Nb11Fe in Immm was studied in r2SCAN+rVV10, where its N(E) within ~0.4 eV of EF equals 1.089 states/eV per atom.
CSi3 in No. 187 was studied in GFN1-xTB (tight binding), where its cell volume per atom equals 16.3 Å^3/atom.